Relaxed structures from a DFT study of Cu on In's site in InAl3As4 (P-43m)

They can include metastable forms and reference structures, such as a clean host or a free molecule. Learned potentials proposed many of the starting structures, and made any amorphous part.

A periodic cell (Al36As48CuIn11, charge +1, atomic moments summing to 1.8 μB), relaxed in r2SCAN:
96
Lattice="5.7807 11.5614 5.7807 5.7807 5.7807 -11.5614 -5.7807 11.5614 -5.7807" pbc="T T T"
Al 0.001 14.493 -14.496
As 1.495 15.843 -13.071
As 4.263 24.632 -13.077
In -0.004 11.58 -11.561
Al 2.886 14.46 -11.566
In -0.003 17.356 -11.568
Al 2.884 20.229 -11.571
Al 2.921 8.641 -11.536
As 4.279 10.068 -10.058
As 1.508 13.077 -10.052
As 7.289 13.074 -10.05
As -1.506 15.84 -10.065
As 4.272 15.847 -10.062
As 1.506 18.852 -10.055
As 4.279 21.614 -10.066
As 7.286 24.625 -10.053
As 7.303 18.85 -10.036
Al 2.909 5.795 -8.703
Al 5.764 8.638 -8.711
Al -0.017 8.681 -8.665
Al 2.882 11.559 -8.669
Al -0.004 14.463 -8.671
Al 5.775 14.459 -8.679
Al 2.883 17.342 -8.669
Al 5.781 20.233 -8.667
Al 2.89 23.119 -8.682
Al 8.672 23.116 -8.668
Al -2.923 11.576 -8.649
Al 8.697 17.329 -8.642
As 4.263 7.293 -7.293
As 7.275 10.03 -7.313
As 1.496 10.058 -7.285
As -1.512 13.075 -7.296
As 4.267 13.079 -7.297
As 1.497 15.844 -7.275
As 7.275 15.844 -7.285
As 4.258 18.861 -7.29
As 1.497 21.626 -7.287
As 7.304 21.595 -7.27
As 4.274 24.646 -7.32
As 10.163 18.737 -7.175
Al 2.895 2.901 -5.796
In -0.001 5.798 -5.781
Al -2.936 8.712 -5.775
Al 2.889 8.681 -5.784
Cu -5.774 11.554 -5.774
In -0.006 11.576 -5.783
In 5.787 11.57 -5.804
Al -2.929 14.42 -5.795
Al 2.885 14.455 -5.777
Al 8.693 14.488 -5.794
In -0.022 17.352 -5.774
In 5.77 17.357 -5.787
Al 2.874 20.239 -5.778
As -4.388 12.968 -4.389
As 10.14 15.953 -4.385
As 1.509 7.295 -4.27
As -1.509 10.063 -4.284
As 4.287 10.063 -4.285
As 1.507 13.071 -4.272
As 7.304 13.082 -4.288
As -1.532 15.813 -4.285
As 4.271 15.846 -4.282
As 1.491 18.862 -4.253
As 7.272 18.855 -4.27
As 4.25 21.628 -4.268
Al 0.024 2.859 -2.856
Al 2.893 5.779 -2.895
Al -0.005 8.679 -2.893
Al 5.783 8.675 -2.895
Al -2.931 11.557 -2.93
Al 2.892 11.559 -2.897
Al -0.01 14.448 -2.896
Al 5.779 14.457 -2.904
Al 2.879 17.338 -2.887
Al -0.014 20.271 -2.862
As 1.504 4.286 -1.501
As -1.515 7.297 -1.514
As 4.264 7.298 -1.511
As 1.501 10.065 -1.507
As -1.532 13.069 -1.531
As 4.269 13.078 -1.52
As 1.495 15.832 -1.499
As 7.289 15.845 -1.528
As 4.24 18.865 -1.502
As 1.396 21.734 -1.415
In -0.004 5.797 -0.004
Al 2.882 8.678 -0.002
In -0.007 11.574 -0.006
In 5.773 11.576 -0.008
Al 2.893 14.449 0.003
In -0.007 17.353 -0.007
As 4.275 10.063 1.498
As 7.29 13.074 1.495
As 4.289 15.81 1.527
Al 2.882 5.769 2.884

A periodic cell (Al18As24CuIn5, charge +1, net moment 3 μB), relaxed in HSE06:
48
Lattice="-5.7807 -5.7807 5.7807 -5.7807 5.7807 5.7807 -5.7807 0 -11.5614" pbc="T T T"
As -7.318 1.526 -7.271
Al -8.698 -2.918 -5.827
In -5.802 -0.011 -5.774
Al -8.706 2.919 -5.75
As -10.159 -4.375 -4.383
As -7.321 -1.542 -4.293
As -10.059 1.488 -4.282
Al -11.607 -2.922 -2.922
Al -8.676 -0.023 -2.898
Al -2.885 -0.031 -2.872
Al -11.527 2.923 -2.934
Al -5.784 2.866 -2.889
As -13.063 1.533 -1.555
As -7.312 -4.298 -1.539
As -10.059 -1.554 -1.541
As -4.311 -1.509 -1.515
As -7.295 1.483 -1.504
As -10.062 4.281 -1.503
In -11.564 -0.013 -0.051
Al -8.679 -2.923 -0.009
In -5.794 -0.01 0.028
Cu -0.014 -0.008 -0.005
Al -8.681 2.875 -0.009
As -1.44 -1.416 1.411
As -10.051 -4.297 1.518
As -7.298 -1.551 1.521
As -13.048 -1.507 1.495
As -10.067 1.483 1.486
As -4.301 1.534 1.542
As -7.299 4.284 1.484
Al -5.759 -2.924 2.903
Al -14.477 -0.033 2.852
Al -8.685 -0.024 2.878
Al -2.882 0.028 2.873
Al -11.581 2.866 2.869
Al -5.839 2.924 2.916
As -4.269 -1.505 4.248
As -10.039 -1.546 4.271
As -7.306 1.488 4.265
As -7.207 -4.375 4.368
Al -8.658 2.917 5.734
Al -8.664 -2.917 5.812
In -11.555 -0.013 5.75
In -5.79 -0.007 5.77
As -7.313 -1.499 7.296
As -10.048 1.523 7.257
Al -8.7 0.028 8.673
As -10.151 -1.41 10.14

A periodic cell (Al18As24CuIn5, net moment 2 μB), relaxed in HSE06:
48
Lattice="-5.7807 -5.7807 5.7807 -5.7807 5.7807 5.7807 -5.7807 0 -11.5614" pbc="T T T"
As -7.302 1.518 -7.277
Al -8.689 -2.927 -5.819
In -5.787 -0.003 -5.78
Al -8.688 2.946 -5.799
As -10.143 -4.39 -4.409
As -7.313 -1.528 -4.294
As -10.053 1.536 -4.29
Al -11.565 2.974 -2.962
Al -11.581 -2.948 -2.945
Al -8.679 0.003 -2.907
Al -5.77 2.886 -2.885
Al -2.868 -0.016 -2.847
As -13.045 1.541 -1.566
As -7.305 -4.288 -1.532
As -10.055 -1.546 -1.548
As -4.299 -1.508 -1.504
As -7.283 1.491 -1.498
As -10.052 4.283 -1.512
As -15.864 -1.34 -1.418
In -11.559 0.002 -0.052
Al -8.671 -2.903 -0.001
In -5.777 -0.001 0.041
Al -8.667 2.892 -0.001
As -1.472 -1.33 1.415
As -10.039 -4.29 1.526
As -13.04 -1.505 1.493
As -7.281 -1.546 1.542
As -10.055 1.492 1.492
As -7.282 4.288 1.508
As -4.297 1.54 1.556
Al -14.471 -0.02 2.841
Al -5.763 -2.954 2.943
Al -8.66 0.003 2.9
Al -2.9 0.009 2.895
Al -11.572 2.883 2.877
Al -5.769 2.974 2.954
As -10.03 -1.524 4.286
As -4.282 -1.505 4.274
As -7.285 1.537 4.282
As -7.209 -4.39 4.418
Al -8.657 -2.921 5.812
In -11.55 0.002 5.771
In -5.778 0.015 5.776
Al -8.647 2.949 5.789
Cu -5.775 5.692 5.768
As -7.277 -1.502 7.278
As -10.034 1.521 7.275
Al -8.66 0.001 8.662

A periodic cell (Al18As24CuIn5, charge -2), relaxed in HSE06:
48
Lattice="-5.7807 -5.7807 5.7807 -5.7807 5.7807 5.7807 -5.7807 0 -11.5614" pbc="T T T"
As -7.296 1.51 -7.306
In -5.788 0.005 -5.802
Al -8.723 2.933 -5.847
Al -8.733 -2.943 -5.742
As -10.177 -4.385 -4.393
As -12.942 4.391 -4.397
As -7.292 -1.508 -4.285
As -10.06 1.524 -4.283
Al -11.527 -2.942 -2.951
Al -5.777 -2.873 -2.882
Al -8.679 0.009 -2.903
Al -11.625 2.931 -2.943
Al -2.828 0.057 -2.84
As -7.288 -4.28 -1.512
As -10.063 -1.508 -1.516
As -4.243 -1.504 -1.506
As -13.09 1.514 -1.517
As -7.282 1.507 -1.502
As -10.059 4.273 -1.532
Al -8.669 -2.881 -0.002
In -11.587 0.001 -0.018
In -5.751 0.001 0.009
Al -8.67 2.914 -0.001
As -10.053 -4.28 1.506
As -13.095 -1.503 1.5
As -7.275 -1.506 1.51
As -10.06 1.506 1.498
As -4.249 1.513 1.51
As -7.279 4.275 1.525
Al -2.836 -0.056 2.836
Al -14.511 0.057 2.833
Al -11.564 -2.874 2.876
Al -5.814 -2.942 2.945
Al -8.661 0.009 2.896
Al -5.716 2.93 2.935
As -10.047 -1.51 4.278
As -4.264 -1.513 4.265
As -7.28 1.525 4.277
As -7.163 -4.385 4.388
As -4.395 4.388 4.389
Al -8.606 -2.942 5.737
In -11.55 0.005 5.793
In -5.778 -0.015 5.776
Al -8.617 2.933 5.843
As -7.293 -1.511 7.29
As -10.044 1.51 7.3
Al -8.723 -0.055 8.718
Cu -11.558 0.002 11.555

A periodic cell (Al18As24CuIn5, charge -1, net moment 1 μB), relaxed in HSE06:
48
Lattice="-5.7807 -5.7807 5.7807 -5.7807 5.7807 5.7807 -5.7807 0 -11.5614" pbc="T T T"
As -7.322 1.537 -7.28
Al -8.725 -2.972 -5.768
In -5.818 0.001 -5.795
Al -8.721 2.977 -5.813
Cu -11.551 5.773 -5.785
As -10.14 -4.439 -4.353
As -7.322 -1.53 -4.291
As -10.067 1.538 -4.294
Al -11.541 -2.967 -2.947
Al -5.791 -2.886 -2.892
Al -8.685 0.013 -2.91
Al -2.882 0.015 -2.886
Al -11.58 2.978 -2.947
As -13.056 1.535 -1.552
As -7.277 -4.279 -1.495
As -10.061 -1.527 -1.541
As -4.286 -1.494 -1.513
As -7.28 1.497 -1.507
As -10.053 4.293 -1.503
Al -8.671 -2.883 0.001
In -11.562 0.007 -0.04
In -5.776 -0.001 0.029
Al -8.671 2.893 -0.006
As -1.434 -1.322 1.423
As -10.065 -4.283 1.493
As -13.057 -1.488 1.499
As -7.273 -1.534 1.54
As -10.058 1.499 1.501
As -4.289 1.53 1.54
As -7.288 4.289 1.49
Al -5.79 -2.979 2.944
Al -11.554 -2.883 2.882
Al -14.458 0.024 2.876
Al -8.657 0.008 2.901
Al -2.893 -0.008 2.891
Al -5.757 2.975 2.931
As -10.019 -1.533 4.284
As -4.281 -1.531 4.278
As -7.274 1.536 4.279
As -7.211 -4.449 4.358
Al -8.618 -2.971 5.768
In -11.522 0.001 5.783
In -5.78 -0.002 5.774
Al -8.619 2.976 5.795
As -7.275 -1.528 7.274
As -10.011 1.535 7.269
Al -8.668 -0.016 8.663
As -10.131 -1.333 10.12

A periodic cell (Al18As24CuIn5, charge +2, net moment 2 μB), relaxed in HSE06 with forces of up to 0.11 eV/Å left:
48
Lattice="-5.7807 -5.7807 5.7807 -5.7807 5.7807 5.7807 -5.7807 0 -11.5614" pbc="T T T"
As -7.325 1.546 -7.251
Al -8.683 -2.941 -5.836
In -5.813 -0.009 -5.769
Al -8.69 2.964 -5.732
As -10.117 -4.449 -4.354
As -7.332 -1.551 -4.294
As -13.056 -1.513 -4.28
As -10.044 1.517 -4.287
Al -11.598 -2.949 -2.922
Al -8.669 -0.015 -2.901
Al -2.925 -0.045 -2.911
Al -14.41 0.054 -2.928
Al -5.769 2.872 -2.877
Al -11.484 2.978 -2.947
As -10.043 -1.563 -1.555
As -13.021 1.564 -1.578
As -7.284 -4.281 -1.517
As -4.327 -1.489 -1.511
As -7.288 1.488 -1.502
As -10.045 4.301 -1.482
As -15.879 -1.321 -1.435
In -11.528 -0.003 -0.061
Al -8.67 -2.917 -0.002
Al -8.666 2.877 -0.005
In -5.806 -0.005 0.051
As -1.469 -1.318 1.438
As -10.06 -4.283 1.51
As -7.29 -1.565 1.55
As -13.011 -1.485 1.5
As -10.045 1.494 1.498
As -7.29 4.306 1.476
As -4.322 1.561 1.569
Al -5.746 -2.957 2.918
Al -14.413 -0.046 2.901
Al -8.668 -0.017 2.892
Al -2.929 0.064 2.924
Al -11.574 2.869 2.868
Al -5.849 2.977 2.935
As -10.009 -1.55 4.283
As -4.283 -1.521 4.272
As -7.292 1.518 4.278
As -7.245 -4.448 4.367
Al -8.645 2.965 5.72
Cu -5.778 -5.767 5.775
Al -8.66 -2.934 5.832
In -11.52 -0.007 5.755
In -5.778 0.017 5.776
As -10.012 1.545 7.252

A periodic cell (Al18As24CuIn5, charge +4), relaxed in HSE06:
48
Lattice="-5.7807 -5.7807 5.7807 -5.7807 5.7807 5.7807 -5.7807 0 -11.5614" pbc="T T T"
As -7.318 1.528 -7.295
Al -8.64 -2.891 -5.864
In -5.8 -0.007 -5.791
Al -8.628 2.918 -5.721
As -10.012 -4.454 -4.448
As -13.053 -1.498 -4.279
As -7.309 -1.516 -4.313
As -10.035 1.521 -4.291
Al -11.602 -2.986 -2.975
Al -11.463 3.022 -2.994
Al -8.67 -0.052 -2.899
Al -2.956 -0.067 -2.9
Al -14.387 0.049 -2.894
Al -5.745 2.851 -2.863
As -10.038 -1.604 -1.574
As -12.988 1.623 -1.605
As -7.294 -4.289 -1.529
As -4.363 -1.498 -1.511
As -7.312 1.498 -1.505
As -10.041 4.322 -1.503
As -15.811 -1.322 -1.35
In -11.532 -0.029 -0.107
Al -8.674 -2.952 -0.005
Al -8.669 2.903 -0.013
In -5.81 -0.025 0.081
As -1.545 -1.335 1.351
As -10.056 -4.29 1.516
As -7.295 -1.603 1.55
As -12.97 -1.491 1.497
As -10.019 1.507 1.503
As -7.305 4.33 1.483
As -4.354 1.624 1.597
Al -11.608 2.851 2.848
Al -14.385 -0.075 2.884
Al -8.668 -0.065 2.88
Al -2.955 0.048 2.884
Al -5.752 -2.989 2.956
Al -5.887 3.028 2.976
As -10.033 -1.523 4.294
As -4.293 -1.509 4.262
As -7.309 1.52 4.272
As -7.338 -4.454 4.442
Al -8.712 2.909 5.707
Cu -5.785 -5.738 5.775
In -11.535 -0.006 5.766
In -5.779 -0.001 5.771
Al -8.7 -2.89 5.851
As -10.03 1.525 7.287

A periodic cell (Al18As24CuIn5, charge +3, net moment 1 μB), relaxed in HSE06 with forces of up to 0.11 eV/Å left:
48
Lattice="-5.7807 -5.7807 5.7807 -5.7807 5.7807 5.7807 -5.7807 0 -11.5614" pbc="T T T"
As -7.317 1.545 -7.271
Al -8.664 -2.915 -5.852
In -5.802 -0.005 -5.774
Al -8.652 2.951 -5.732
As -10.08 -4.443 -4.41
As -13.047 -1.499 -4.283
As -7.322 -1.535 -4.304
As -10.036 1.533 -4.29
Al -11.597 -2.968 -2.956
Al -11.479 3.003 -2.971
Al -2.928 -0.058 -2.896
Al -8.664 -0.026 -2.903
Al -14.39 0.051 -2.925
Al -5.753 2.874 -2.877
As -10.04 -1.576 -1.57
As -13.006 1.593 -1.593
As -7.293 -4.278 -1.531
As -4.342 -1.489 -1.511
As -7.29 1.505 -1.507
As -10.041 4.315 -1.492
As -15.83 -1.307 -1.405
In -11.525 -0.005 -0.083
Al -8.667 -2.923 -0.004
Al -8.663 2.89 -0.008
In -5.804 -0.005 0.062
As -1.508 -1.306 1.402
As -10.045 -4.28 1.517
As -12.986 -1.483 1.495
As -10.034 1.508 1.501
As -7.287 4.323 1.478
As -7.282 -1.575 1.556
As -4.329 1.594 1.583
Al -5.742 -2.974 2.944
Al -14.404 -0.061 2.881
Al -8.664 -0.032 2.888
Al -2.94 0.056 2.915
Al -11.585 2.871 2.862
Al -5.856 3.004 2.955
As -10.012 -1.536 4.287
As -4.285 -1.508 4.268
As -7.296 1.531 4.277
As -7.268 -4.441 4.411
Al -8.675 2.95 5.719
Al -8.67 -2.911 5.842
In -11.523 -0.001 5.753
In -5.772 0.016 5.773
Cu -5.776 5.744 5.77
As -10.015 1.544 7.267

A periodic cell (Al18As24CuIn5), relaxed in HSE06:
48
Lattice="-5.7807 -5.7807 5.7807 -5.7807 5.7807 5.7807 -5.7807 0 -11.5614" pbc="T T T"
As -7.36 1.541 -7.262
Al -8.734 -3.013 -5.802
In -5.849 -0.018 -5.793
Al -8.728 3.005 -5.786
As -10.129 -4.523 -4.335
As -7.355 -1.568 -4.307
As -10.074 1.545 -4.301
Al -11.56 2.999 -2.956
Al -11.575 -3.01 -2.947
Al -8.7 -0.007 -2.926
Al -2.935 -0.021 -2.931
Al -5.78 2.876 -2.892
As -10.069 -1.565 -1.566
As -13.04 1.537 -1.579
As -7.272 -4.292 -1.496
As -4.319 -1.498 -1.525
As -7.302 1.476 -1.515
As -10.061 4.282 -1.489
In -11.553 -0.011 -0.056
Al -8.683 -2.908 -0.008
In -5.807 -0.013 0.037
Al -8.679 2.87 -0.007
As -10.093 -4.294 1.478
As -7.292 -1.566 1.547
As -13.044 -1.495 1.506
As -1.48 -1.256 1.459
As -10.06 1.478 1.5
As -7.298 4.287 1.473
As -4.326 1.538 1.555
Al -5.791 -3.012 2.931
Al -14.428 -0.022 2.915
Al -8.662 -0.007 2.906
Al -2.963 0.019 2.938
Al -11.586 2.875 2.873
Al -5.799 3 2.935
As -7.245 -4.521 4.328
As -10.009 -1.565 4.286
As -4.315 -1.563 4.289
As -7.286 1.546 4.282
Al -8.631 -3.008 5.78
In -11.51 -0.014 5.772
In -5.79 0.004 5.77
Al -8.631 3.005 5.766
Cu -5.789 5.748 5.769
As -10.001 1.541 7.25
As -7.265 -1.561 7.252
Al -8.621 0.008 8.606
As -10.103 -1.263 10.09

A periodic cell (Al18As24CuIn5, charge +1, net moment 1 μB), relaxed in HSE06:
48
Lattice="-5.7807 -5.7807 5.7807 -5.7807 5.7807 5.7807 -5.7807 0 -11.5614" pbc="T T T"
As -7.338 1.532 -7.255
Al -8.711 -2.968 -5.832
In -5.824 -0.017 -5.772
Al -8.706 2.977 -5.771
As -10.155 -4.46 -4.38
As -7.349 -1.56 -4.304
As -10.065 1.537 -4.3
Al -11.536 2.983 -2.953
Al -11.606 -2.975 -2.94
Al -2.912 -0.055 -2.899
Al -8.693 -0.011 -2.919
Al -5.779 2.87 -2.884
As -10.065 -1.569 -1.566
As -13.044 1.543 -1.586
As -7.305 -4.294 -1.528
As -4.334 -1.504 -1.52
As -15.867 -1.29 -1.463
As -7.299 1.476 -1.509
As -10.061 4.285 -1.49
In -11.552 -0.007 -0.065
Al -8.683 -2.916 -0.007
In -5.809 -0.011 0.043
Al -8.678 2.868 -0.008
As -10.061 -4.296 1.513
As -13.031 -1.501 1.496
As -1.511 -1.293 1.457
As -10.061 1.477 1.492
As -7.292 4.287 1.472
As -7.295 -1.571 1.551
As -4.326 1.54 1.561
Al -5.759 -2.981 2.925
Al -14.449 -0.051 2.877
Al -8.669 -0.011 2.9
Al -2.957 0.035 2.94
Al -11.588 2.866 2.864
Al -5.815 2.984 2.932
As -10.013 -1.56 4.284
As -4.306 -1.534 4.282
As -7.291 1.537 4.277
As -7.229 -4.461 4.375
In -11.532 -0.012 5.75
Al -8.656 2.974 5.742
Al -8.654 -2.962 5.82
In -5.788 0.018 5.769
Cu -5.792 5.645 5.771
As -10.019 1.531 7.246
As -7.27 -1.527 7.259
Al -8.629 0.019 8.608

A periodic cell (Al18As24CuIn5, charge -2), relaxed in DD-RSH-CAM:
48
Lattice="-5.7807 -5.7807 5.7807 -5.7807 5.7807 5.7807 -5.7807 0 -11.5614" pbc="T T T"
As -7.295 1.509 -7.307
In -5.787 0.003 -5.804
Al -8.719 2.93 -5.848
Al -8.729 -2.938 -5.741
As -10.167 -4.376 -4.383
As -12.951 4.382 -4.389
As -7.29 -1.506 -4.283
As -10.059 1.526 -4.282
Al -11.525 -2.938 -2.947
Al -5.777 -2.874 -2.882
Al -8.678 0.01 -2.902
Al -11.625 2.927 -2.939
Al -2.832 0.058 -2.844
As -7.286 -4.278 -1.509
As -10.061 -1.506 -1.515
As -4.241 -1.506 -1.508
As -13.092 1.512 -1.515
As -7.283 1.508 -1.502
As -10.057 4.271 -1.533
Al -8.669 -2.881 -0.002
In -11.588 0 -0.017
In -5.751 0 0.007
Al -8.67 2.914 -0.001
As -10.055 -4.278 1.504
As -13.097 -1.504 1.502
As -7.277 -1.503 1.509
As -10.059 1.507 1.498
As -4.248 1.511 1.508
As -7.281 4.274 1.527
Al -2.839 -0.057 2.839
Al -14.508 0.058 2.837
Al -11.565 -2.875 2.876
Al -5.816 -2.938 2.941
Al -8.661 0.01 2.896
Al -5.715 2.926 2.931
As -10.048 -1.509 4.276
As -4.265 -1.514 4.265
As -7.281 1.526 4.277
As -7.173 -4.376 4.378
As -4.387 4.379 4.381
Al -8.61 -2.938 5.735
Cu -5.777 -5.777 5.775
In -11.551 0.003 5.794
In -5.778 -0.013 5.776
Al -8.621 2.93 5.843
As -7.291 -1.512 7.289
As -10.046 1.509 7.302
Al -8.72 -0.057 8.715

A periodic cell (Al18As24CuIn5, charge -1, net moment 1 μB), relaxed in DD-RSH-CAM:
48
Lattice="-5.7807 -5.7807 5.7807 -5.7807 5.7807 5.7807 -5.7807 0 -11.5614" pbc="T T T"
As -7.313 1.527 -7.287
Al -8.708 -2.945 -5.768
In -5.811 0 -5.793
Al -8.704 2.951 -5.809
As -10.117 -4.39 -4.341
As -7.31 -1.521 -4.281
As -10.067 1.534 -4.289
Al -11.541 -2.946 -2.935
Al -5.787 -2.886 -2.89
Al -8.681 0.014 -2.907
Al -2.879 0.022 -2.883
Al -11.587 2.952 -2.928
As -7.281 -4.275 -1.498
As -10.055 -1.521 -1.535
As -4.28 -1.497 -1.513
As -13.061 1.52 -1.535
As -7.28 1.5 -1.505
As -10.053 4.286 -1.505
Al -8.671 -2.881 0
In -11.56 0.002 -0.034
In -5.774 0.001 0.022
Al -8.671 2.893 -0.005
As -1.439 -1.378 1.436
As -10.063 -4.28 1.493
As -13.059 -1.491 1.501
As -7.28 -1.518 1.526
As -10.058 1.501 1.499
As -4.28 1.523 1.532
As -7.291 4.286 1.495
Al -11.556 -2.885 2.881
Al -5.797 -2.95 2.925
Al -14.46 0.022 2.877
Al -8.661 0.01 2.898
Al -2.884 -0.018 2.882
Al -5.758 2.953 2.918
As -7.221 -4.394 4.338
As -10.031 -1.524 4.275
As -4.279 -1.525 4.274
As -7.278 1.533 4.278
Al -8.632 -2.949 5.76
In -11.531 -0.001 5.782
In -5.781 0 5.774
Al -8.633 2.954 5.8
As -7.281 -1.524 7.277
As -10.027 1.526 7.273
Al -8.674 -0.016 8.667
As -10.115 -1.385 10.112
Cu -11.555 -0.002 11.557

A periodic cell (Al18As24CuIn5, charge +2, net moment 2 μB), relaxed in DD-RSH-CAM with forces of up to 0.16 eV/Å left:
48
Lattice="-5.7807 -5.7807 5.7807 -5.7807 5.7807 5.7807 -5.7807 0 -11.5614" pbc="T T T"
As -7.246 -1.406 -10.058
Al -8.684 0.054 -8.645
As -7.318 1.532 -7.248
Al -8.684 -2.922 -5.857
In -5.797 -0.014 -5.763
Al -8.675 2.936 -5.724
As -10.098 -4.377 -4.324
As -7.329 -1.553 -4.295
As -10.045 1.509 -4.279
Al -11.624 -2.93 -2.917
Al -8.67 -0.017 -2.907
Al -2.899 -0.028 -2.892
Al -11.486 2.939 -2.911
Al -5.772 2.87 -2.875
As -10.049 -1.558 -1.558
As -13.033 1.539 -1.564
As -7.301 -4.283 -1.53
As -4.307 -1.496 -1.514
As -15.833 -1.4 -1.453
As -7.289 1.485 -1.503
As -10.043 4.282 -1.473
Al -8.676 -2.914 -0.007
In -11.535 -0.012 -0.043
In -5.789 0.001 0.036
Cu -0.016 0.001 -0.027
Al -8.657 2.875 0.006
As -10.055 -4.28 1.515
As -13.019 -1.496 1.506
As -7.298 -1.536 1.521
As -10.05 1.496 1.496
As -7.285 4.303 1.489
As -4.296 1.548 1.55
Al -5.756 -2.909 2.892
Al -14.439 -0.066 2.891
Al -8.671 -0.007 2.893
Al -11.572 2.873 2.871
Al -5.834 2.954 2.925
As -7.252 -4.331 4.325
As -10.028 -1.531 4.276
As -4.284 -1.503 4.26
As -7.29 1.52 4.28
Al -8.644 2.951 5.736
Al -8.667 -2.902 5.815
In -11.534 -0.003 5.757
In -5.777 0.019 5.775
As -7.289 -1.496 7.279
As -10.035 1.54 7.259
Al -8.647 0.051 8.643

A periodic cell (Al18As24CuIn5, charge +4), relaxed in DD-RSH-CAM:
48
Lattice="-5.7807 -5.7807 5.7807 -5.7807 5.7807 5.7807 -5.7807 0 -11.5614" pbc="T T T"
As -7.319 1.526 -7.3
Al -8.641 -2.888 -5.862
In -5.798 -0.007 -5.793
Al -8.625 2.917 -5.724
As -9.993 -4.431 -4.428
As -13.047 -1.502 -4.279
As -7.311 -1.513 -4.312
As -10.033 1.527 -4.29
Al -11.595 -2.989 -2.977
Al -11.466 3.023 -2.996
Al -2.956 -0.067 -2.898
Al -14.382 0.042 -2.897
Al -8.672 -0.049 -2.9
Al -5.747 2.853 -2.862
As -10.033 -1.604 -1.574
As -12.992 1.626 -1.608
As -7.293 -4.287 -1.53
As -4.362 -1.501 -1.514
As -7.313 1.499 -1.504
As -10.039 4.32 -1.507
As -15.79 -1.342 -1.374
In -11.532 -0.028 -0.108
Al -8.674 -2.954 -0.005
Al -8.669 2.906 -0.014
In -5.809 -0.025 0.081
As -1.567 -1.357 1.374
As -10.057 -4.287 1.518
As -7.298 -1.603 1.55
As -12.97 -1.492 1.499
As -10.016 1.511 1.504
As -7.307 4.327 1.485
As -4.349 1.626 1.6
Al -11.609 2.853 2.846
Al -14.385 -0.074 2.882
Al -8.666 -0.064 2.881
Al -2.962 0.04 2.888
Al -5.76 -2.994 2.958
Al -5.883 3.03 2.978
As -10.031 -1.524 4.292
As -4.301 -1.514 4.264
As -7.312 1.525 4.271
As -7.356 -4.433 4.424
Al -8.716 2.907 5.709
Cu -5.785 -5.742 5.777
In -11.535 -0.007 5.767
In -5.779 0.004 5.771
Al -8.698 -2.888 5.85
As -10.031 1.523 7.292

A periodic cell (Al18As24CuIn5, charge +3, net moment 1 μB), relaxed in DD-RSH-CAM:
48
Lattice="-5.7807 -5.7807 5.7807 -5.7807 5.7807 5.7807 -5.7807 0 -11.5614" pbc="T T T"
As -7.314 1.537 -7.279
Al -8.653 -2.905 -5.857
In -5.796 -0.006 -5.779
Al -8.637 2.95 -5.733
As -10.041 -4.405 -4.383
As -13.042 -1.502 -4.288
As -7.316 -1.528 -4.306
As -10.033 1.54 -4.296
Al -11.593 -2.963 -2.952
Al -11.476 3.002 -2.968
Al -2.935 -0.056 -2.895
Al -14.385 0.046 -2.926
Al -8.669 -0.024 -2.91
Al -5.755 2.871 -2.869
As -10.035 -1.574 -1.567
As -13.004 1.592 -1.596
As -7.285 -4.278 -1.53
As -4.347 -1.494 -1.516
As -7.296 1.498 -1.504
As -10.035 4.314 -1.496
As -15.802 -1.342 -1.429
In -11.524 -0.008 -0.082
Al -8.667 -2.931 -0.005
Al -8.663 2.891 -0.007
In -5.803 -0.007 0.063
As -1.534 -1.345 1.425
As -10.052 -4.279 1.517
As -7.288 -1.572 1.549
As -12.98 -1.487 1.501
As -10.03 1.503 1.499
As -7.295 4.323 1.483
As -4.328 1.593 1.587
Al -5.746 -2.966 2.939
Al -14.397 -0.061 2.883
Al -8.66 -0.031 2.894
Al -2.946 0.048 2.915
Al -11.585 2.871 2.854
Al -5.859 3.005 2.953
As -10.016 -1.531 4.287
As -4.292 -1.509 4.274
As -7.301 1.539 4.282
As -7.301 -4.405 4.381
Al -8.691 2.947 5.721
Al -8.679 -2.902 5.844
In -11.529 -0.004 5.759
In -5.774 0.023 5.773
Cu -5.775 5.75 5.771
As -10.02 1.536 7.273

A periodic cell (Al18As24CuIn5), relaxed in DD-RSH-CAM:
48
Lattice="-5.7807 -5.7807 5.7807 -5.7807 5.7807 5.7807 -5.7807 0 -11.5614" pbc="T T T"
As -7.36 1.542 -7.263
Al -8.733 -3.011 -5.801
In -5.85 -0.019 -5.795
Al -8.727 3.005 -5.785
As -10.12 -4.515 -4.328
As -7.355 -1.568 -4.306
As -10.073 1.546 -4.301
Al -11.559 2.998 -2.955
Al -11.573 -3.009 -2.946
Al -8.699 -0.007 -2.926
Al -2.938 -0.021 -2.934
Al -5.78 2.876 -2.891
As -10.066 -1.565 -1.567
As -13.04 1.539 -1.578
As -7.271 -4.291 -1.494
As -4.318 -1.499 -1.527
As -7.303 1.475 -1.516
As -10.059 4.28 -1.489
In -11.554 -0.011 -0.056
Al -8.683 -2.909 -0.008
In -5.806 -0.013 0.037
Al -8.679 2.869 -0.007
As -10.095 -4.293 1.477
As -7.295 -1.565 1.547
As -13.045 -1.495 1.508
As -1.49 -1.265 1.47
As -10.06 1.477 1.5
As -7.3 4.287 1.474
As -4.325 1.54 1.555
Al -5.793 -3.01 2.93
Al -14.425 -0.022 2.918
Al -8.662 -0.007 2.907
Al -2.967 0.02 2.942
Al -11.585 2.874 2.873
Al -5.8 2.999 2.935
As -7.253 -4.514 4.319
As -10.008 -1.566 4.284
As -4.316 -1.565 4.289
As -7.288 1.547 4.282
Al -8.632 -3.006 5.779
In -11.509 -0.015 5.773
In -5.79 0.005 5.77
Al -8.632 3.004 5.766
Cu -5.79 5.746 5.77
As -7.264 -1.562 7.251
As -10.001 1.543 7.251
Al -8.616 0.009 8.602
As -10.092 -1.27 10.079
